Relaxed structures from a DFT study of a regular Si-O bond near the interface of SiO2 on relaxed Si0.25Ge0.75(001)

They can include metastable forms and reference structures, such as a clean host or a free molecule. Learned potentials proposed many of the starting structures, and made any amorphous part.

A reaction's end (Ge70H6O72Si66), relaxed in r2SCAN:
214
Lattice="11.2212 0 0 0 11.2212 0 0.0683 0.5976 30.4881" pbc="T T T"
O 10.581 5.563 0.102
O 11.141 0.319 0.351
O 3.577 11.128 0.438
Ge 6.678 1.176 0.5
Ge 1.675 7.426 0.48
O 5.374 9.302 0.461
Si 4.8 4.819 0.71
Si 6.684 6.383 0.72
Si 0.973 1.49 0.809
Si 10.086 10.375 0.824
Si 9.639 4.495 0.887
Si 5.886 8.372 1.715
Si 2.765 0.38 1.817
Ge 5.674 2.938 1.928
Ge 2.911 5.816 1.865
Ge 8.347 0.189 2.03
Ge 0.103 8.646 1.956
Ge 11.053 3.038 2.106
Ge 8.314 5.752 2.318
Ge 4.177 1.605 3.327
Ge 1.46 4.409 3.328
Ge 4.303 7.264 3.281
Ge 7.051 9.821 3.32
Ge 1.585 10.028 3.311
Ge 9.865 7.273 3.417
Ge 9.714 1.597 3.516
Ge 7.017 4.194 3.586
Ge 0.041 0.137 4.744
Si 2.918 8.624 4.741
Ge 5.591 11.307 4.687
Si 2.832 3.008 4.752
Ge 5.572 5.747 4.788
Ge 0.034 5.786 4.773
Si 8.482 8.613 4.821
Si 8.441 2.942 4.987
Ge 1.44 1.597 6.131
Ge 1.477 7.224 6.12
Ge 7.066 7.169 6.141
Ge 7 1.488 6.187
Si 4.179 4.364 6.171
Si 9.864 4.382 6.201
Si 4.233 9.973 6.154
Si 9.859 9.981 6.168
Ge 2.849 0.158 7.543
Ge 5.637 8.594 7.538
Ge 0.033 2.984 7.568
Ge 5.591 2.96 7.55
Ge 2.823 5.773 7.56
Ge 8.462 5.766 7.576
Ge 0.032 8.595 7.557
Ge 8.466 11.345 7.578
Ge 4.207 1.578 9.009
Ge 9.844 1.575 8.991
Ge 7.053 4.333 8.981
Ge 1.441 4.361 9.003
Ge 4.226 7.196 8.973
Ge 9.835 7.197 9.002
Ge 1.456 9.973 8.997
Ge 7.056 9.952 8.997
Si 2.847 2.995 10.397
Si 8.472 2.969 10.38
Ge 11.217 5.74 10.401
Ge 5.613 5.752 10.374
Si 2.859 8.585 10.388
Si 8.437 8.588 10.391
Ge 0.026 11.374 10.412
Ge 5.64 11.376 10.402
Si 9.809 9.961 11.739
Ge 1.465 1.61 11.795
Ge 7.086 1.598 11.787
Si 9.822 4.328 11.776
Si 4.215 4.366 11.766
Ge 1.453 7.156 11.755
Ge 7.032 7.18 11.765
Si 4.24 9.961 11.754
Ge 8.424 5.723 13.142
Ge 11.183 8.543 13.086
Ge 2.908 11.386 13.149
Ge 11.243 3.007 13.215
Ge 5.659 3.053 13.159
Ge 2.828 5.715 13.201
Ge 5.59 8.57 13.186
Ge 8.486 11.365 13.183
Ge 1.393 9.958 14.416
Ge 4.342 1.605 14.576
Ge 9.844 1.6 14.634
Ge 9.836 7.087 14.551
Ge 4.142 7.185 14.632
Ge 7.087 9.918 14.578
Ge 1.45 4.34 14.726
Ge 7.001 4.46 14.68
Si 8.511 8.525 15.931
Si 2.666 8.595 15.914
Si 2.887 2.87 16.044
Si 8.43 3.021 15.984
Ge 0.086 11.346 15.952
Ge 5.76 11.365 15.996
Ge 11.243 5.817 16.134
Ge 5.567 5.92 16.14
Ge 3.773 10.368 17.03
Si 2.044 0.859 17.126
Si 10.314 9.511 17.108
Si 7.219 1.55 17.336
Si 0.839 7.835 17.254
Si 4.27 4.297 17.381
Si 7.062 7.387 17.429
Ge 9.905 4.207 17.488
H 10.925 3.164 17.968
O 8.429 0.902 18.277
O 7.738 6.271 18.393
Si 5.555 2.668 18.544
O 3.3 5.086 18.495
O 6.497 8.55 18.461
H 3.974 10.01 18.499
O 9.898 9.938 18.649
O 1.866 0.806 18.788
O 1.034 7.712 18.904
O 4.373 1.61 18.985
Si 8.888 5.506 19.23
Si 9.017 11.086 19.373
Si 2.933 1.59 19.724
O 0.896 5.229 19.659
O 2.283 3.049 19.847
Si 2.387 4.632 19.756
O 9.95 6.621 19.767
O 6.243 3.175 19.922
Si 0.33 6.716 19.971
Si 6.663 9.163 19.955
O 7.714 10.384 20.04
O 9.979 0.624 20.458
O 8.167 4.836 20.529
O 5.22 9.696 20.497
Si 6.72 4.27 20.991
O 5.59 5.428 21.033
O 7.158 8.009 21.002
O 3.185 1.002 21.191
O 2.992 5.125 21.16
O 3.976 7.512 21.264
O 0.668 7.175 21.477
Si 4.233 5.979 21.702
Si 4.426 8.992 21.733
Si 10.56 11.471 21.935
O 3.131 9.825 22.194
O 10.028 9.963 22.155
O 0.948 11.433 22.186
O 6.849 3.507 22.396
Si 2.557 11.338 22.378
Si 6.941 7.984 22.611
H 1.818 3.284 22.715
O 5.542 8.777 22.919
O 9.917 1.255 23.02
Si 0.507 6.923 23.062
O 6.898 6.467 23.155
H 1.465 3.019 23.313
O 4.232 5.827 23.313
O 10.999 5.516 23.371
O 8.153 8.661 23.39
Si 9.664 9.158 23.495
O 10.777 8.034 23.725
O 3.102 0.626 23.817
O 1.937 6.989 23.793
Si 6.569 3.054 23.915
O 5.187 2.239 24.06
O 7.718 2.005 24.347
Si 9.331 1.967 24.345
O 9.844 3.476 24.346
Si 3.214 6.3 24.484
Si 10.133 5.014 24.64
Si 7.172 5.926 24.664
O 6.574 4.421 24.808
O 9.664 10.103 24.768
Si 4.083 1.378 24.869
O 8.773 5.86 24.851
O 2.805 5.006 25.345
O 3.927 7.39 25.437
O 9.821 1.242 25.71
O 3.182 2.427 25.698
O 6.52 6.995 25.705
O 4.773 11.584 25.944
O 10.986 5.154 25.999
Si 10.229 10.927 25.996
O 0.621 10.791 26.108
Si 3.222 3.869 26.403
Si 5.183 7.594 26.437
O 5.218 9.159 26.87
O 4.664 4.177 27.062
Si 4.516 10.589 27.213
O 9.585 10.307 27.348
O 2.908 10.446 27.369
Si 1.425 11.038 27.499
O 2.192 3.854 27.623
Si 10.739 5.092 27.587
O 1.323 1.389 27.814
O 4.997 6.706 27.78
O 9.235 5.599 27.936
O 10.945 3.573 28.154
Si 5.241 5.157 28.205
O 6.808 4.766 28.32
O 0.589 6.11 28.267
Si 1.18 2.879 28.392
Si 10.299 9.76 28.692
O 0.639 10.233 28.667
O 5.046 11.171 28.65
O 10.338 8.162 28.872
Si 8.076 5.442 29.05
Si 0.182 7.089 29.499
O 4.527 4.956 29.643
H 7.435 2.324 29.745
O 7.537 6.84 29.724
O 9.492 10.399 29.931
O 1.568 2.851 29.953
O 8.672 4.485 30.237
Si 5.103 11.344 30.286
H 2.748 9.047 30.441

A reaction's end (Ge70H6O72Si66), relaxed in r2SCAN:
214
Lattice="11.2212 0 0 0 11.2212 0 0.0683 0.5976 30.4881" pbc="T T T"
O 10.604 5.516 0.12
O 11.167 0.363 0.327
Ge 6.646 1.168 0.486
Ge 1.68 7.428 0.497
O 5.344 9.3 0.456
O 3.538 11.123 0.463
Si 4.795 4.813 0.712
Si 6.672 6.385 0.73
Si 10.092 10.416 0.755
Si 0.971 1.527 0.878
Si 9.625 4.483 0.908
Si 5.869 8.373 1.708
Si 2.75 0.376 1.853
Ge 5.667 2.931 1.928
Ge 2.906 5.805 1.871
Ge 0.086 8.668 1.925
Ge 8.343 0.185 1.996
Ge 11.013 3.035 2.167
Ge 8.305 5.757 2.326
Ge 4.183 1.596 3.339
Ge 1.459 4.4 3.34
Ge 4.302 7.249 3.285
Ge 7.058 9.813 3.301
Ge 1.569 10.014 3.317
Ge 9.87 7.277 3.404
Ge 9.688 1.566 3.537
Ge 7.019 4.181 3.586
Si 2.913 8.606 4.738
Ge 5.602 11.292 4.681
Ge 0.035 0.119 4.755
Si 2.835 2.995 4.759
Ge 5.576 5.731 4.789
Ge 0.036 5.786 4.771
Si 8.483 8.604 4.812
Si 8.431 2.925 4.997
Ge 1.446 1.578 6.132
Ge 1.483 7.207 6.125
Ge 7.076 7.152 6.134
Si 4.242 9.953 6.144
Ge 7 1.466 6.194
Si 4.188 4.344 6.174
Si 9.871 4.366 6.193
Si 9.861 9.958 6.173
Ge 5.645 8.573 7.532
Ge 2.862 11.355 7.538
Ge 5.598 2.934 7.553
Ge 0.042 2.968 7.564
Ge 8.474 5.747 7.571
Ge 2.833 5.751 7.559
Ge 0.039 8.573 7.559
Ge 8.474 11.325 7.579
Ge 4.224 1.545 9.011
Ge 9.863 1.547 8.985
Ge 1.461 4.332 9.001
Ge 7.074 4.302 8.972
Ge 4.243 7.166 8.968
Ge 9.854 7.165 9.004
Ge 1.475 9.943 8.992
Ge 7.07 9.924 8.993
Si 8.5 2.944 10.373
Si 2.866 2.961 10.393
Ge 0.025 5.711 10.402
Ge 5.629 5.712 10.36
Si 2.876 8.549 10.384
Si 8.456 8.558 10.384
Ge 0.048 11.344 10.403
Ge 5.66 11.342 10.405
Ge 7.057 7.133 11.74
Si 4.261 9.913 11.749
Si 9.839 9.924 11.73
Ge 1.493 1.568 11.787
Ge 7.115 1.573 11.774
Si 4.234 4.332 11.761
Si 9.866 4.287 11.773
Ge 1.48 7.122 11.768
Ge 5.685 3.021 13.145
Ge 8.469 5.694 13.112
Ge 11.206 8.508 13.097
Ge 2.924 11.331 13.141
Ge 0.075 2.968 13.218
Ge 2.854 5.671 13.215
Ge 5.606 8.498 13.163
Ge 8.528 11.342 13.16
Ge 1.421 9.909 14.44
Ge 4.367 1.553 14.541
Ge 7.125 9.857 14.496
Ge 9.905 1.554 14.626
Ge 7.052 4.438 14.637
Ge 9.865 7.036 14.558
Ge 4.178 7.123 14.656
Ge 1.493 4.293 14.761
Si 8.472 2.992 15.924
Si 2.684 8.526 15.935
Si 8.54 8.518 15.893
Ge 5.777 11.267 15.899
Ge 0.134 11.31 15.991
Si 2.966 2.81 16.058
Ge 5.667 5.882 16.141
Ge 11.251 5.756 16.166
Ge 3.818 10.302 17.012
Si 10.337 9.457 17.108
Si 2.113 0.81 17.155
Si 7.285 1.428 17.16
Si 0.847 7.776 17.292
Si 4.426 4.209 17.367
Si 7.108 7.434 17.43
Ge 9.882 4.148 17.511
H 10.895 3.097 17.992
O 8.549 0.81 18.066
O 3.441 5.077 18.398
O 7.882 6.374 18.366
Si 5.714 2.483 18.48
O 6.52 8.571 18.485
H 4.059 9.953 18.475
O 9.865 9.824 18.659
O 1.984 0.755 18.825
O 4.514 1.508 19.035
O 1.001 7.67 18.951
Si 8.868 5.466 19.257
Si 9.036 11.068 19.272
O 1.032 5.161 19.548
H 5.523 4.421 19.632
Si 3.053 1.572 19.731
O 2.455 3.048 19.734
Si 2.544 4.629 19.672
O 6.739 2.677 19.824
O 10.012 6.436 19.884
O 7.643 10.555 19.943
Si 0.393 6.581 19.991
Si 6.663 9.259 19.952
H 7.032 1.873 20.272
O 9.979 0.63 20.355
O 7.98 4.878 20.481
O 5.204 9.755 20.493
Si 6.419 4.509 20.814
O 3.165 5.127 21.062
O 7.264 8.23 21.056
O 3.756 7.67 21.244
O 3.253 1.109 21.251
O 5.678 5.907 21.312
O 0.791 6.891 21.521
Si 4.162 6.186 21.738
Si 4.363 9.085 21.722
Si 10.56 11.501 21.843
O 6.277 3.555 22.127
O 10.137 9.961 22.073
O 0.941 11.586 22.095
O 3.112 9.956 22.225
Si 2.53 11.459 22.395
Si 6.974 8.207 22.658
O 9.833 1.25 22.907
O 5.472 8.804 22.899
Si 0.343 6.729 23.064
O 7.163 6.729 23.245
O 3.995 6.048 23.336
O 10.313 7.695 23.331
O 10.952 5.276 23.439
O 8.053 9.141 23.422
Si 9.666 9.15 23.381
Si 6.337 3.179 23.686
O 2.963 0.726 23.872
O 7.602 2.209 23.932
O 1.63 7.032 24.008
O 5.053 2.298 24.078
Si 9.146 1.895 24.221
O 9.879 3.261 24.602
O 6.403 4.542 24.568
Si 3.013 6.394 24.569
Si 10.095 4.839 24.747
Si 7.159 5.975 24.666
O 10.227 9.817 24.712
Si 3.985 1.438 24.915
O 8.71 5.646 24.987
O 2.724 5.03 25.374
O 9.27 0.891 25.485
O 3.782 7.436 25.536
O 6.427 6.992 25.716
O 3.111 2.466 25.795
Si 10.172 10.85 25.921
O 4.72 11.623 25.94
O 10.992 5.106 26.058
O 0.492 11.261 26.196
Si 3.193 3.931 26.449
Si 5.103 7.617 26.461
O 5.157 9.191 26.863
O 4.669 4.253 27.026
O 9.566 10.127 27.242
Si 4.434 10.615 27.194
O 2.817 10.485 27.278
Si 1.388 11.175 27.54
Si 10.758 5.09 27.645
O 2.241 3.945 27.735
O 4.973 6.752 27.828
O 9.253 5.595 27.984
O 1.498 1.45 28.093
O 10.996 3.588 28.249
Si 5.239 5.194 28.206
O 6.807 4.799 28.307
O 0.594 6.149 28.281
Si 1.258 2.97 28.541
Si 10.273 9.737 28.646
O 0.598 10.239 28.599
O 4.941 11.175 28.651
O 10.316 8.163 28.963
Si 8.071 5.446 29.07
Si 0.182 7.088 29.54
O 4.537 4.946 29.643
H 7.392 2.321 29.727
O 7.535 6.845 29.741
O 9.488 10.483 29.844
O 1.6 3.016 30.112
O 8.646 4.48 30.262
Si 5.051 11.34 30.284
H 2.749 9.039 30.435

A reaction's end (Ge70H6O72Si66), relaxed in r2SCAN:
214
Lattice="11.2212 0 0 0 11.2212 0 0.0683 0.5976 30.4881" pbc="T T T"
O 10.583 5.561 0.107
O 11.144 0.32 0.353
O 3.579 11.128 0.441
Ge 6.68 1.177 0.502
Ge 1.677 7.426 0.483
O 5.377 9.302 0.459
Si 4.8 4.821 0.71
Si 6.685 6.383 0.721
Si 0.976 1.49 0.813
Si 10.088 10.377 0.825
Si 9.639 4.493 0.89
Si 5.888 8.372 1.715
Si 2.767 0.379 1.819
Ge 5.675 2.939 1.927
Ge 2.912 5.816 1.868
Ge 8.348 0.19 2.032
Ge 0.104 8.647 1.958
Ge 11.055 3.038 2.109
Ge 8.314 5.751 2.32
Ge 4.179 1.605 3.328
Ge 1.462 4.408 3.33
Ge 4.304 7.264 3.282
Ge 7.052 9.821 3.321
Ge 1.587 10.027 3.313
Ge 9.867 7.272 3.417
Ge 9.715 1.597 3.519
Ge 7.017 4.194 3.587
Ge 0.042 0.136 4.746
Si 2.92 8.623 4.742
Ge 5.592 11.307 4.688
Si 2.833 3.007 4.754
Ge 5.573 5.746 4.79
Ge 0.035 5.786 4.775
Si 8.483 8.613 4.822
Si 8.442 2.941 4.988
Ge 1.442 1.596 6.132
Ge 1.478 7.224 6.122
Ge 7.067 7.168 6.141
Ge 7.001 1.488 6.189
Si 4.18 4.363 6.172
Si 9.866 4.381 6.201
Si 4.235 9.973 6.155
Si 9.861 9.979 6.17
Ge 2.85 0.156 7.544
Ge 5.638 8.593 7.538
Ge 0.034 2.983 7.568
Ge 5.593 2.959 7.552
Ge 2.825 5.772 7.562
Ge 8.464 5.765 7.577
Ge 0.033 8.594 7.558
Ge 8.468 11.344 7.58
Ge 4.209 1.577 9.01
Ge 9.846 1.574 8.992
Ge 7.055 4.332 8.983
Ge 1.443 4.359 9.004
Ge 4.228 7.195 8.975
Ge 9.836 7.195 9.004
Ge 1.458 9.972 8.999
Ge 7.057 9.95 8.998
Si 2.848 2.993 10.398
Si 8.473 2.967 10.381
Ge 11.218 5.737 10.402
Ge 5.614 5.75 10.375
Si 2.861 8.583 10.39
Si 8.439 8.586 10.392
Ge 0.028 11.373 10.414
Ge 5.642 11.374 10.402
Si 9.811 9.959 11.74
Ge 1.467 1.608 11.797
Ge 7.087 1.596 11.787
Si 9.824 4.326 11.778
Si 4.217 4.364 11.766
Ge 1.455 7.153 11.755
Ge 7.034 7.179 11.767
Si 4.243 9.959 11.756
Ge 8.426 5.722 13.143
Ge 11.185 8.54 13.086
Ge 5.66 3.05 13.158
Ge 11.245 3.005 13.217
Ge 2.829 5.712 13.202
Ge 5.592 8.569 13.188
Ge 2.911 11.384 13.151
Ge 8.487 11.362 13.183
Ge 1.395 9.954 14.415
Ge 4.344 1.605 14.579
Ge 9.845 1.598 14.634
Ge 9.838 7.085 14.552
Ge 4.143 7.182 14.632
Ge 7.089 9.918 14.58
Ge 1.452 4.338 14.728
Ge 7.002 4.456 14.679
Si 8.512 8.523 15.932
Si 2.668 8.591 15.915
Ge 0.087 11.343 15.949
Si 2.888 2.869 16.048
Si 8.432 3.019 15.985
Ge 5.762 11.366 15.999
Ge 11.245 5.814 16.135
Ge 5.568 5.911 16.137
Ge 3.775 10.365 17.027
Si 2.044 0.854 17.123
Si 10.317 9.508 17.107
Si 7.221 1.553 17.341
Si 0.841 7.832 17.255
Si 4.272 4.295 17.388
Si 7.062 7.376 17.422
Ge 9.908 4.204 17.489
H 10.929 3.159 17.966
O 8.435 0.904 18.276
O 7.744 6.267 18.39
O 3.307 5.085 18.506
O 6.48 8.531 18.452
H 3.972 10.01 18.497
Si 5.557 2.667 18.553
O 9.908 9.939 18.649
O 1.866 0.796 18.784
O 1.031 7.709 18.906
O 4.373 1.604 18.978
Si 8.888 5.5 19.232
Si 9.015 11.08 19.369
Si 2.932 1.585 19.716
O 0.9 5.225 19.66
O 2.278 3.042 19.835
Si 2.389 4.625 19.762
O 9.95 6.612 19.776
O 6.225 3.166 19.945
Si 6.652 9.149 19.942
Si 0.331 6.711 19.974
O 7.706 10.368 20.011
O 9.966 0.617 20.464
O 8.16 4.829 20.525
O 5.208 9.68 20.486
Si 6.713 4.272 21
O 5.588 5.436 21.037
O 7.153 8.004 20.994
O 3.188 1.002 21.185
O 2.993 5.106 21.171
O 3.951 7.507 21.261
O 0.674 7.167 21.48
Si 4.225 5.977 21.704
Si 4.413 8.985 21.728
Si 10.556 11.471 21.94
H 6.391 0.448 22.008
O 3.127 9.832 22.197
O 10.055 9.953 22.158
O 0.947 11.463 22.189
O 6.847 3.522 22.413
Si 2.558 11.348 22.376
Si 6.937 7.987 22.604
H 6.607 11.468 22.689
O 5.528 8.759 22.912
O 9.892 1.242 23.025
Si 0.513 6.912 23.064
O 6.915 6.472 23.155
O 4.234 5.835 23.315
O 11.036 5.491 23.379
O 8.14 8.69 23.375
Si 9.664 9.149 23.491
O 10.751 8.001 23.719
O 3.103 0.653 23.809
O 1.941 7.008 23.801
Si 6.568 3.075 23.934
O 5.178 2.277 24.089
O 9.856 3.467 24.35
O 7.714 2.026 24.374
Si 9.326 1.965 24.354
Si 3.218 6.308 24.488
Si 10.15 5.005 24.642
Si 7.192 5.941 24.667
O 6.582 4.443 24.824
O 8.793 5.862 24.841
O 9.677 10.086 24.771
Si 4.076 1.395 24.875
O 2.8 5.012 25.342
O 3.94 7.39 25.441
O 9.815 1.231 25.713
O 3.165 2.432 25.706
O 6.542 7.017 25.704
O 4.767 11.592 25.942
O 10.992 5.146 26.007
Si 10.232 10.919 25.997
O 0.625 10.793 26.112
Si 3.214 3.878 26.406
Si 5.199 7.602 26.437
O 5.224 9.168 26.868
O 4.657 4.186 27.061
Si 4.516 10.596 27.213
O 9.587 10.298 27.348
O 2.91 10.448 27.374
Si 1.427 11.04 27.504
O 2.187 3.863 27.628
Si 10.74 5.09 27.594
O 1.325 1.391 27.821
O 5.016 6.712 27.778
O 9.234 5.597 27.937
O 10.944 3.572 28.165
Si 5.244 5.16 28.204
O 6.808 4.76 28.323
O 0.588 6.111 28.272
Si 1.181 2.882 28.399
O 5.048 11.177 28.65
Si 10.301 9.759 28.695
O 0.64 10.233 28.67
O 10.339 8.161 28.881
Si 8.076 5.438 29.052
Si 0.183 7.088 29.505
O 4.526 4.965 29.641
H 7.438 2.322 29.746
O 7.537 6.836 29.725
O 9.493 10.403 29.931
O 1.573 2.853 29.959
O 8.674 4.483 30.239
Si 5.105 11.345 30.287
H 2.749 9.045 30.44

A reaction's end (Ge70H6O72Si66), relaxed in r2SCAN:
214
Lattice="11.2212 0 0 0 11.2212 0 0.0683 0.5976 30.4881" pbc="T T T"
O 10.547 5.582 0.132
O 11.097 0.3 0.352
O 3.56 11.132 0.421
Ge 6.662 1.182 0.5
Ge 1.658 7.423 0.484
O 5.355 9.304 0.462
Si 4.779 4.832 0.709
Si 6.667 6.388 0.719
Si 0.935 1.469 0.792
Si 10.052 10.35 0.828
Si 9.612 4.494 0.897
Si 5.864 8.374 1.716
Si 2.739 0.378 1.797
Ge 5.648 2.944 1.918
Ge 2.89 5.818 1.87
Ge 8.32 0.184 2.027
Ge 0.081 8.638 1.96
Ge 11.034 3.032 2.092
Ge 8.284 5.75 2.323
Ge 4.145 1.609 3.31
Ge 1.431 4.409 3.318
Ge 4.277 7.271 3.279
Ge 7.019 9.826 3.319
Ge 1.561 10.032 3.303
Ge 9.836 7.272 3.415
Ge 9.689 1.598 3.505
Ge 6.981 4.197 3.585
Ge 0.014 0.142 4.734
Ge 5.557 0.094 4.676
Si 2.801 3.011 4.739
Si 2.891 8.631 4.735
Ge 5.541 5.754 4.785
Ge 11.226 5.786 4.765
Si 8.452 8.618 4.814
Si 8.413 2.944 4.975
Ge 1.41 1.605 6.119
Ge 1.444 7.231 6.107
Ge 7.035 7.178 6.133
Si 4.202 9.984 6.146
Ge 6.967 1.496 6.174
Si 4.141 4.371 6.156
Si 9.832 4.387 6.19
Si 9.829 9.988 6.155
Ge 2.817 0.17 7.532
Ge 5.555 2.972 7.53
Ge 2.788 5.78 7.546
Ge 5.606 8.605 7.527
Ge 11.22 8.603 7.541
Ge 11.223 2.993 7.556
Ge 8.431 5.774 7.564
Ge 8.433 11.352 7.563
Ge 4.174 1.596 8.993
Ge 9.808 1.587 8.972
Ge 7.008 4.348 8.96
Ge 1.404 4.376 8.992
Ge 4.19 7.207 8.954
Ge 9.799 7.211 8.988
Ge 1.418 9.986 8.978
Ge 7.024 9.965 8.987
Si 8.424 2.98 10.348
Si 2.814 3.013 10.382
Ge 5.577 5.772 10.358
Ge 11.179 5.758 10.388
Si 2.822 8.598 10.362
Si 8.405 8.601 10.381
Ge 5.607 11.395 10.384
Ge 11.208 11.385 10.393
Si 9.757 4.347 11.737
Si 4.181 4.39 11.749
Ge 1.415 7.182 11.736
Si 4.202 9.975 11.722
Si 9.775 9.976 11.73
Ge 1.427 1.623 11.768
Ge 7.056 1.612 11.771
Ge 6.991 7.203 11.756
Ge 5.63 3.074 13.133
Ge 8.376 5.739 13.127
Ge 11.152 8.567 13.082
Ge 2.871 11.391 13.116
Ge 11.172 3.019 13.151
Ge 2.795 5.75 13.177
Ge 5.552 8.61 13.169
Ge 8.449 11.374 13.175
Ge 1.364 9.984 14.418
Ge 4.311 1.611 14.523
Ge 9.787 7.111 14.53
Ge 9.816 1.613 14.61
Ge 1.357 4.371 14.629
Ge 4.108 7.231 14.612
Ge 7.042 9.947 14.588
Ge 6.954 4.48 14.674
Si 2.77 2.872 15.883
Si 8.462 8.534 15.929
Si 2.637 8.628 15.924
Si 8.41 3.035 15.955
Ge 0.06 11.375 15.958
Ge 5.731 11.422 16.009
Ge 11.204 5.838 16.091
Ge 5.499 5.944 16.123
Ge 3.745 10.416 17.035
Si 2.036 0.927 17.097
Si 10.272 9.531 17.094
Si 4.121 4.255 17.183
Si 0.792 7.843 17.238
Si 7.209 1.608 17.356
Ge 9.894 4.216 17.444
Si 7.032 7.372 17.442
H 10.923 3.173 17.908
O 8.382 0.928 18.322
Si 5.568 2.897 18.38
O 3.183 4.888 18.424
O 7.716 6.258 18.401
O 6.501 8.54 18.49
H 3.945 10.1 18.518
O 9.872 9.966 18.638
O 1.943 0.997 18.753
O 0.952 7.685 18.887
H 6.146 4.126 18.992
O 4.424 1.982 19.154
Si 8.854 5.447 19.21
Si 9.004 11.104 19.394
O 0.846 5.204 19.664
Si 2.971 1.707 19.786
Si 2.342 4.618 19.779
O 9.892 6.555 19.816
Si 0.277 6.687 19.973
Si 6.681 9.139 19.986
O 7.724 10.372 20.083
O 2.222 3.072 20.174
O 9.991 0.614 20.481
O 6.625 2.5 20.517
O 8.15 4.665 20.455
O 5.238 9.674 20.53
O 2.999 5.332 21.05
O 7.176 7.981 21.034
O 3.255 0.864 21.123
H 6.303 1.811 21.105
O 5.584 5.003 21.135
Si 6.863 4 21.166
O 0.649 7.194 21.459
O 4.319 7.422 21.462
Si 4.34 5.831 21.755
Si 4.539 8.98 21.83
Si 10.593 11.468 21.955
O 10.086 9.952 22.176
O 0.994 11.438 22.202
O 3.182 9.752 22.251
Si 2.612 11.287 22.36
O 7.185 3.627 22.697
Si 6.992 7.984 22.652
O 9.913 1.235 23.042
Si 0.594 6.936 23.05
O 5.705 8.945 22.991
O 6.772 6.487 23.228
O 4.211 5.553 23.345
O 11.087 5.532 23.377
O 8.309 8.49 23.381
Si 9.76 9.125 23.513
O 2.057 6.982 23.713
O 3.203 0.655 23.755
O 10.936 8.074 23.775
O 5.322 2.237 24.1
Si 6.699 3.09 24.135
Si 9.438 1.963 24.41
O 9.985 3.459 24.353
Si 3.271 6.246 24.469
O 7.831 2.037 24.607
Si 10.193 5.017 24.619
O 8.806 5.834 24.743
Si 7.199 5.949 24.712
Si 4.14 1.403 24.849
O 9.655 10.087 24.775
O 6.588 4.464 25.01
O 4.081 7.359 25.315
O 2.761 5.079 25.444
O 3.209 2.48 25.602
O 10.007 1.214 25.727
O 6.652 7.05 25.782
O 10.982 5.206 26.009
Si 10.286 10.871 26.001
O 4.76 11.605 25.961
O 0.668 10.64 26.119
Si 3.206 3.871 26.407
Si 5.246 7.601 26.416
O 5.232 9.165 26.854
O 4.639 4.148 27.092
Si 4.531 10.59 27.221
O 9.606 10.294 27.352
O 2.932 10.416 27.414
Si 1.437 10.973 27.513
O 2.164 3.784 27.607
Si 10.72 5.074 27.588
O 4.98 6.698 27.735
O 1.284 1.335 27.76
O 9.215 5.585 27.933
O 10.906 3.531 28.099
Si 5.22 5.16 28.203
O 6.784 4.766 28.334
O 0.578 6.049 28.315
Si 1.131 2.821 28.353
O 5.071 11.175 28.65
Si 10.302 9.733 28.7
O 0.644 10.206 28.702
O 10.342 8.132 28.849
Si 8.057 5.441 29.052
Si 0.171 7.067 29.513
O 4.494 4.992 29.639
H 7.418 2.325 29.743
O 7.521 6.843 29.722
O 1.511 2.8 29.915
O 9.474 10.356 29.934
O 8.656 4.485 30.237
Si 5.095 11.349 30.287
H 2.73 9.042 30.443
